DFT results

Compound  Symmetry  Case  Functional  Difference between the largest and the smallest expansion along the cell's axes, from 300 K to 1200 K, in dynamics under a potential corrected by DFT [10⁻⁶/K]
intermetallic Y₂Pt₅Ga₄  P3̄m1, No. 164  temperature: 1200  PET-MAD corrected by r²SCAN  6.3